Relaxed structures from a DFT study of interstitial O at the C core of the 90° Shockley partial in SiC (F-43m)

They can include metastable forms and reference structures, such as a clean host or a free molecule. Learned potentials proposed many of the starting structures, and made any amorphous part.

The defect in the dipole's cell (C288OSi288, charge -1, net moment 0.9 μB), relaxed in r2SCAN:
577
Lattice="15.0888 -15.1411 0.0158 16.9147 15.1411 -0.0209 0 0 12.3218" pbc="T T T"
C 12.053 -10.414 0.01
Si 13.835 -9.777 0.009
C 8.441 -7.879 0.017
C 13.82 -7.884 0.007
Si 15.605 -7.254 0.006
C 15.639 -5.367 0.007
C 20.922 -5.388 0.005
Si 22.696 -4.785 0.023
Si 6.602 -4.694 0.01
Si 17.424 -4.736 0.005
C 22.734 -2.918 0.029
C 6.526 -2.803 0.005
C 12.193 -2.825 0.001
C 17.524 -2.849 0.006
Si 2.876 -2.196 0.008
Si 14.03 -2.2 0.004
Si 19.317 -2.227 0
Si 24.478 -2.216 0.042
C 2.618 -0.308 0.029
C 14.29 -0.316 0.005
Si 0.814 0.321 0
Si 16.087 0.321 -0.004
Si 6.052 0.361 0.015
C 16.278 2.21 0.001
C 21.67 2.167 -0.001
C 27.264 2.159 0.008
Si 18.077 2.843 0.002
Si 29.043 2.831 -0.006
Si 12.826 2.895 0
C 18.155 4.735 0.002
C 23.544 4.692 0.031
C 12.869 4.762 0.002
Si 25.35 5.336 0.006
Si 14.631 5.375 0
Si 19.949 5.358 0.008
C 9.34 7.243 -0.008
C 14.638 7.254 -0.001
C 19.967 7.257 0.001
Si 11.104 7.854 0.011
Si 16.402 7.887 -0.004
Si 21.756 7.889 0.005
C 11.082 9.717 0.032
C 16.365 9.774 -0.011
C 21.732 9.791 -0.006
Si 12.826 10.358 -0.006
Si 18.129 10.409 -0.012
Si 10.915 0.496 0.139
Si 23.524 2.771 0.077
C 25.161 -0.437 0.745
Si 8.816 0.503 1.165
C 9.409 -2.733 1.449
C 26.651 -0.482 1.37
C 13.054 -12.935 1.545
Si 14.816 -12.294 1.549
C 14.738 -10.406 1.548
C 20.031 -10.367 1.53
Si 16.505 -9.77 1.547
C 11.128 -7.886 1.547
C 16.489 -7.886 1.546
C 21.776 -7.883 1.536
Si 12.928 -7.252 1.548
Si 23.547 -7.291 1.546
Si 18.259 -7.25 1.543
C 12.963 -5.354 1.548
C 18.287 -5.37 1.544
C 7.549 -5.296 1.547
Si 20.062 -4.754 1.544
Si 9.368 -4.66 1.509
Si 14.768 -4.73 1.547
C 20.14 -2.87 1.544
Si 26.956 -2.333 1.544
Si 11.338 -2.153 1.527
Si 16.684 -2.205 1.546
C 22.164 -0.381 1.504
C 16.914 -0.318 1.541
Si 18.723 0.313 1.525
Si 30.187 0.312 1.508
C 3.261 2.229 1.532
C 13.649 2.217 1.542
C 18.952 2.203 1.54
C 8.449 2.318 1.465
Si 15.426 2.848 1.543
Si 20.783 2.817 1.55
Si 4.983 2.904 1.516
Si 10.202 2.945 1.524
C 15.497 4.736 1.541
C 26.243 4.671 1.54
C 10.221 4.795 1.536
Si 6.697 5.403 1.507
Si 11.991 5.379 1.54
Si 17.276 5.368 1.542
C 11.99 7.242 1.546
C 17.292 7.26 1.538
C 22.666 7.258 1.55
Si 13.75 7.871 1.539
Si 19.072 7.893 1.539
C 13.716 9.748 1.536
C 19.042 9.789 1.532
Si 15.464 10.393 1.528
Si 20.822 10.431 1.533
C 15.375 12.279 1.515
Si 17.113 12.93 1.518
C 16.896 14.821 1.515
Si 11.13 -9.801 1.552
Si 7.544 -7.228 1.559
C 23.541 -5.446 1.554
Si 25.282 -4.81 1.595
C 25.238 -2.963 1.641
C 3.826 -2.812 1.553
C 14.872 -2.839 1.551
Si 21.916 -2.28 1.551
Si 5.612 -2.144 1.567
C 5.338 -0.257 1.612
C 11.757 -0.3 1.591
Si 3.483 0.343 1.562
Si 13.501 0.326 1.562
Si 26.266 2.734 1.557
C 20.843 4.719 1.55
Si 22.65 5.338 1.571
C 24.368 2.13 1.666
Si 23.91 0.25 1.908
C 9.093 -0.278 2.893
Si 8.602 -2.105 3.022
C 29.307 -0.336 3.012
Si 21.333 0.269 3.037
Si 27.449 0.267 2.961
Si 7.579 2.947 3.014
C 7.58 4.801 3.041
Si 14.469 12.914 3.046
C 15.716 -12.926 3.088
Si 17.466 -12.285 3.091
C 12.052 -10.419 3.088
C 17.395 -10.402 3.086
Si 13.835 -9.779 3.087
Si 19.149 -9.759 3.08
C 8.441 -7.881 3.096
C 13.822 -7.887 3.086
C 19.13 -7.888 3.082
Si 15.606 -7.255 3.085
Si 20.894 -7.273 3.078
Si 10.236 -7.228 3.084
C 15.642 -5.367 3.085
C 20.901 -5.416 3.084
C 10.256 -5.303 3.071
Si 22.666 -4.844 3.085
Si 12.079 -4.704 3.088
Si 17.427 -4.733 3.084
Si 6.653 -4.636 3.093
C 22.67 -3.019 3.087
C 27.854 -2.912 3.083
C 12.161 -2.807 3.098
C 17.529 -2.848 3.084
C 6.646 -2.669 3.091
Si 2.87 -2.198 3.086
Si 14.021 -2.192 3.095
Si 19.317 -2.223 3.082
C 2.627 -0.307 3.086
C 14.291 -0.311 3.118
C 19.538 -0.333 3.069
Si 0.828 0.323 3.069
Si 10.867 0.346 3.092
Si 16.092 0.322 3.097
C 11.016 2.237 3.06
C 16.282 2.212 3.084
C 21.653 2.162 3.107
C 27.25 2.167 3.065
C 5.823 2.351 3.068
Si 18.081 2.844 3.082
Si 29.036 2.824 3.059
Si 12.792 2.851 3.076
C 12.849 4.732 3.079
C 18.159 4.739 3.082
C 23.543 4.693 3.133
Si 25.35 5.333 3.087
Si 9.344 5.399 3.071
Si 14.621 5.36 3.08
Si 19.954 5.364 3.088
C 14.631 7.243 3.078
C 9.339 7.252 3.078
C 19.976 7.269 3.081
Si 11.107 7.85 3.087
Si 16.398 7.881 3.077
Si 21.77 7.908 3.086
C 11.089 9.704 3.1
C 16.363 9.77 3.07
C 21.763 9.831 3.075
Si 12.828 10.354 3.079
Si 18.126 10.406 3.07
C 18.029 12.296 3.06
Si 24.356 -2.349 3.217
Si 6.016 0.501 3.215
Si 23.523 2.774 3.19
C 23.834 -0.514 3.725
Si 8.108 0.509 4.25
C 22.303 -0.499 4.423
C 26.764 -0.382 4.522
C 8.438 2.32 4.549
C 13.042 -12.939 4.621
Si 14.81 -12.299 4.627
C 14.735 -10.409 4.628
C 20.029 -10.363 4.63
Si 11.15 -9.778 4.629
Si 16.504 -9.772 4.627
C 11.139 -7.873 4.623
C 16.487 -7.887 4.626
C 21.777 -7.88 4.619
Si 18.257 -7.252 4.623
Si 23.547 -7.284 4.633
Si 7.543 -7.23 4.638
Si 12.934 -7.247 4.625
C 12.969 -5.353 4.623
C 18.285 -5.375 4.625
C 23.544 -5.429 4.638
C 7.549 -5.3 4.633
Si 20.057 -4.764 4.622
Si 9.364 -4.664 4.623
Si 14.773 -4.729 4.626
C 20.133 -2.89 4.624
C 3.808 -2.83 4.622
C 14.883 -2.843 4.627
C 9.401 -2.736 4.62
Si 21.904 -2.328 4.608
Si 26.967 -2.278 4.605
Si 16.694 -2.204 4.625
Si 5.577 -2.145 4.628
C 16.937 -0.319 4.629
Si 3.42 0.335 4.646
Si 18.736 0.316 4.615
Si 30.167 0.309 4.57
C 3.254 2.229 4.622
C 13.637 2.22 4.622
C 18.947 2.207 4.625
Si 15.423 2.846 4.622
Si 20.769 2.825 4.628
Si 26.343 2.811 4.633
Si 4.979 2.91 4.619
Si 10.196 2.899 4.598
C 15.494 4.735 4.621
C 20.839 4.725 4.631
C 26.28 4.714 4.621
C 10.216 4.766 4.607
Si 6.699 5.401 4.592
Si 11.986 5.366 4.619
Si 17.275 5.365 4.622
C 11.989 7.231 4.623
C 17.29 7.257 4.618
C 22.664 7.262 4.633
Si 13.75 7.863 4.618
Si 19.07 7.888 4.62
C 13.72 9.736 4.613
C 19.038 9.782 4.611
Si 15.465 10.394 4.607
Si 20.816 10.423 4.613
C 15.375 12.284 4.593
Si 17.114 12.931 4.597
C 16.898 14.824 4.584
Si 25.304 -4.833 4.655
C 25.284 -2.983 4.69
Si 11.295 -2.155 4.654
C 5.164 -0.282 4.682
C 11.573 -0.27 4.697
Si 13.435 0.338 4.652
C 24.562 2.142 4.735
Si 22.644 5.346 4.652
Si 25.017 0.253 4.892
C 7.825 -0.284 5.961
C 27.853 -2.923 6.144
Si 8.322 -2.138 6.094
C 19.634 -0.337 6.116
C 29.367 -0.341 6.121
Si 21.497 0.266 6.063
Si 27.575 0.259 6.067
C 21.687 2.162 6.144
C 5.874 2.257 6.144
Si 7.589 2.933 6.102
C 7.578 4.789 6.127
Si 9.345 5.386 6.146
Si 12.831 10.348 6.149
C 18.032 12.299 6.143
Si 14.476 12.905 6.131
C 15.709 -12.927 6.17
Si 17.458 -12.284 6.172
C 12.054 -10.416 6.17
C 17.394 -10.397 6.168
Si 13.836 -9.777 6.17
Si 19.147 -9.741 6.162
C 8.442 -7.882 6.178
C 13.822 -7.884 6.167
C 19.136 -7.869 6.163
Si 15.607 -7.252 6.167
Si 20.905 -7.253 6.16
Si 10.24 -7.24 6.164
C 15.643 -5.365 6.167
C 20.926 -5.38 6.165
C 10.27 -5.329 6.151
Si 22.698 -4.787 6.176
Si 6.601 -4.694 6.172
Si 12.09 -4.715 6.163
Si 17.43 -4.732 6.166
C 22.754 -2.9 6.177
C 6.525 -2.803 6.167
C 12.194 -2.825 6.163
C 17.537 -2.844 6.166
Si 2.876 -2.195 6.171
Si 14.032 -2.199 6.166
Si 19.334 -2.22 6.157
C 2.617 -0.308 6.194
C 14.294 -0.315 6.168
Si 0.812 0.322 6.166
Si 16.094 0.323 6.16
Si 6.052 0.361 6.177
C 16.28 2.212 6.164
C 27.271 2.155 6.162
C 11.071 2.343 6.154
Si 18.08 2.843 6.164
Si 23.539 2.756 6.214
Si 29.046 2.83 6.152
Si 12.825 2.896 6.161
C 18.155 4.735 6.165
C 23.551 4.679 6.191
C 12.868 4.762 6.162
Si 25.352 5.332 6.165
Si 14.631 5.375 6.162
Si 19.949 5.357 6.169
C 9.339 7.241 6.154
C 14.637 7.254 6.161
C 19.967 7.256 6.164
Si 11.108 7.84 6.164
Si 16.401 7.887 6.158
Si 21.756 7.89 6.169
C 11.089 9.697 6.176
C 16.364 9.775 6.151
C 21.731 9.791 6.157
Si 18.128 10.409 6.151
Si 24.532 -2.351 6.272
Si 10.914 0.497 6.3
C 25.082 -0.532 6.644
Si 8.816 0.503 7.327
C 26.592 -0.504 7.449
C 9.409 -2.734 7.61
C 8.449 2.318 7.626
C 13.051 -12.936 7.707
Si 14.814 -12.295 7.711
C 14.737 -10.407 7.709
C 20.031 -10.366 7.691
Si 11.131 -9.805 7.712
Si 16.506 -9.77 7.708
C 11.128 -7.889 7.707
C 16.491 -7.884 7.707
C 21.774 -7.881 7.697
Si 12.928 -7.253 7.709
Si 23.544 -7.293 7.708
Si 7.544 -7.231 7.719
Si 18.261 -7.247 7.705
C 12.964 -5.354 7.709
C 18.292 -5.367 7.706
C 23.54 -5.442 7.716
C 7.549 -5.298 7.708
Si 25.304 -4.871 7.749
Si 9.367 -4.661 7.67
Si 14.77 -4.729 7.708
Si 20.067 -4.749 7.706
C 20.154 -2.864 7.704
C 3.825 -2.812 7.715
C 14.877 -2.838 7.711
Si 21.929 -2.265 7.711
Si 26.974 -2.341 7.687
Si 11.338 -2.152 7.688
Si 16.694 -2.204 7.705
Si 5.612 -2.144 7.729
C 22.185 -0.365 7.675
C 16.94 -0.318 7.696
Si 3.483 0.344 7.724
Si 13.502 0.327 7.723
Si 18.765 0.31 7.676
Si 30.166 0.31 7.674
C 3.261 2.229 7.694
C 13.649 2.219 7.703
C 18.965 2.2 7.698
Si 26.278 2.723 7.708
Si 15.427 2.849 7.704
Si 20.795 2.808 7.703
Si 4.983 2.905 7.677
Si 10.202 2.944 7.685
C 15.496 4.737 7.703
C 20.848 4.712 7.707
C 26.243 4.661 7.698
C 10.22 4.794 7.697
Si 22.655 5.327 7.731
Si 6.697 5.403 7.668
Si 11.991 5.376 7.701
Si 17.276 5.368 7.703
C 11.99 7.238 7.707
C 17.291 7.26 7.7
C 22.668 7.251 7.71
Si 13.748 7.871 7.701
Si 19.071 7.892 7.701
C 13.714 9.749 7.698
C 19.041 9.789 7.694
Si 15.463 10.395 7.69
Si 20.822 10.431 7.695
C 15.372 12.281 7.677
Si 17.11 12.93 7.681
C 16.884 14.822 7.68
C 25.285 -3.04 7.802
C 5.338 -0.257 7.774
C 11.757 -0.3 7.752
Si 23.955 0.217 7.817
C 24.386 2.073 7.813
C 9.093 -0.278 9.054
Si 27.368 0.26 9.141
C 15.715 -12.926 9.249
C 12.048 -10.424 9.249
C 17.395 -10.401 9.247
Si 13.833 -9.782 9.248
Si 19.15 -9.757 9.241
C 13.821 -7.889 9.247
C 19.132 -7.885 9.244
Si 15.605 -7.256 9.246
Si 20.897 -7.268 9.24
Si 10.237 -7.23 9.245
C 15.642 -5.368 9.246
C 20.907 -5.406 9.247
C 10.256 -5.304 9.231
Si 12.08 -4.705 9.248
Si 17.428 -4.734 9.246
C 27.849 -2.898 9.246
C 17.532 -2.849 9.244
Si 2.868 -2.198 9.247
Si 19.324 -2.227 9.247
Si 8.602 -2.106 9.182
O 24.319 -0.714 9.232
C 2.624 -0.306 9.246
C 19.561 -0.337 9.236
C 29.262 -0.336 9.175
Si 0.824 0.323 9.229
Si 21.353 0.288 9.228
C 11.016 2.237 9.221
C 16.286 2.211 9.242
C 27.237 2.162 9.226
C 5.823 2.352 9.228
Si 18.086 2.841 9.24
Si 29.03 2.817 9.221
Si 7.579 2.947 9.175
Si 12.792 2.852 9.237
C 12.848 4.734 9.242
C 18.161 4.736 9.241
C 7.58 4.801 9.202
Si 25.353 5.329 9.247
Si 9.343 5.398 9.232
Si 14.62 5.362 9.242
Si 19.956 5.36 9.246
C 14.63 7.245 9.241
C 9.338 7.252 9.239
C 19.977 7.266 9.24
Si 16.397 7.882 9.238
Si 21.771 7.905 9.244
C 16.36 9.771 9.231
C 21.763 9.829 9.234
Si 12.825 10.358 9.243
Si 18.125 10.406 9.231
C 18.027 12.296 9.221
Si 14.464 12.917 9.208
Si 17.465 -12.285 9.253
C 8.442 -7.885 9.256
Si 22.671 -4.827 9.254
Si 6.653 -4.637 9.254
C 22.691 -2.976 9.255
C 12.163 -2.807 9.258
C 6.646 -2.67 9.252
Si 24.419 -2.436 9.333
Si 14.023 -2.192 9.253
C 14.296 -0.311 9.274
Si 10.867 0.346 9.253
Si 16.101 0.321 9.251
C 21.665 2.167 9.271
C 23.552 4.672 9.287
Si 11.11 7.84 9.253
C 11.093 9.689 9.268
Si 6.016 0.501 9.376
Si 23.533 2.745 9.351
Si 8.109 0.51 10.411
C 23.616 -0.639 10.746
C 22.144 -0.485 10.73
C 26.695 -0.375 10.743
Si 30.153 0.309 10.727
C 8.439 2.321 10.71
C 16.89 14.824 10.741
C 13.036 -12.939 10.782
Si 14.807 -12.3 10.788
C 14.733 -10.411 10.789
C 20.03 -10.363 10.791
Si 11.151 -9.775 10.791
Si 16.502 -9.774 10.788
C 11.14 -7.871 10.784
C 16.484 -7.891 10.787
C 21.778 -7.879 10.78
Si 18.254 -7.257 10.785
Si 23.546 -7.28 10.794
Si 7.544 -7.231 10.797
Si 12.934 -7.247 10.786
C 12.969 -5.353 10.783
C 18.278 -5.383 10.787
C 23.546 -5.424 10.8
C 7.549 -5.301 10.793
Si 20.048 -4.773 10.789
Si 25.308 -4.832 10.827
Si 9.365 -4.664 10.783
Si 14.772 -4.73 10.786
C 25.299 -2.984 10.841
C 20.114 -2.912 10.788
C 3.808 -2.831 10.782
C 14.881 -2.844 10.786
C 9.402 -2.736 10.78
Si 21.879 -2.332 10.803
Si 26.962 -2.269 10.785
Si 11.296 -2.155 10.813
Si 16.692 -2.206 10.784
Si 5.577 -2.145 10.788
C 5.165 -0.282 10.841
C 16.933 -0.321 10.785
Si 3.421 0.335 10.805
Si 13.437 0.337 10.809
Si 18.73 0.314 10.777
C 3.254 2.229 10.782
C 13.637 2.22 10.782
C 18.948 2.205 10.785
Si 15.424 2.845 10.78
Si 20.77 2.824 10.795
Si 26.342 2.824 10.798
Si 4.979 2.91 10.78
Si 10.196 2.9 10.759
C 15.495 4.734 10.781
C 20.84 4.724 10.791
C 26.284 4.722 10.784
C 10.216 4.766 10.768
Si 22.647 5.34 10.808
Si 6.699 5.402 10.753
Si 11.986 5.368 10.784
Si 17.276 5.364 10.781
C 11.988 7.234 10.792
C 17.291 7.256 10.778
C 22.665 7.258 10.789
Si 13.748 7.867 10.781
Si 19.07 7.887 10.779
C 13.716 9.743 10.778
C 19.038 9.781 10.771
Si 15.462 10.396 10.769
Si 20.816 10.422 10.772
C 15.37 12.286 10.755
Si 17.111 12.931 10.758
C 11.575 -0.27 10.856
C 24.564 2.168 10.909
Si 25.005 0.339 11.348
C 7.826 -0.284 12.121
C 15.709 -12.927 12.329
Si 17.458 -12.285 12.332
C 17.394 -10.399 12.329
Si 19.147 -9.743 12.323
C 19.134 -7.872 12.325
Si 20.903 -7.255 12.322
Si 10.24 -7.239 12.325
C 10.27 -5.328 12.312
Si 12.089 -4.715 12.324
C 27.847 -2.913 12.318
Si 8.322 -2.138 12.254
C 19.57 -0.338 12.304
C 29.374 -0.34 12.284
Si 21.392 0.274 12.287
Si 27.584 0.259 12.259
C 5.874 2.257 12.305
C 11.072 2.343 12.314
Si 7.589 2.934 12.262
C 7.579 4.79 12.287
Si 9.345 5.388 12.306
C 18.032 12.299 12.302
Si 14.472 12.906 12.297
